First-principles data

Task: estimate the PET-OMat-S (machine-learned potential) result for FeCo8 (space group I4/mmm) (+2% uniaxial strain along [100]).
Answer: average volume per atom 11.1 Å³ per atom

Task: estimate the rVV10 result for C₄H₆O₂S₂ (space group P-1) (remark: without LO-TO splitting).
Answer: highest phonon wavenumber at q = 0 (without LO–TO splitting) 3066 cm-1

Q: What does LDA give for the tin zirconium titanium oxide SnZrTi₂O₈ (space group P422) (remark: doubtful: it includes the strain energy of another functional's geometry)?
A: The formation energy per atom is -3.07 eV/atom.

Q: What does PBEsol give for Ga4S4SeTe (space group C2/m) (at 3 GPa)?
A: The unit cell dimension a is 9.997 angstrom, the unit-cell parameter b is 4.215 angstrom, the lattice constant c is 10.01 angstrom, the crystallographic density D_x is 5.564 g/cm³, the average nearest-neighbor distance is 2.531 angstrom and the shortest Se nearest-neighbour distance is 2.741 angstrom.